r²SCAN+rVV10 run on AgIn3Se5 in C222 finished: ΔE_f = -0.59 eV/atom
r²SCAN+D4 run on HfTe4Cl6 in P-1 finished: ΔE_f = -1.18 eV/atom
DFT (PBEsol) run on ReIrP in F-43m finished: ΔE_f = -0.07 eV/atom
DFT (r2SCAN) run on Mg2Zn3Si4As9 in C2 finished: ΔE_f = -0.30 eV/atom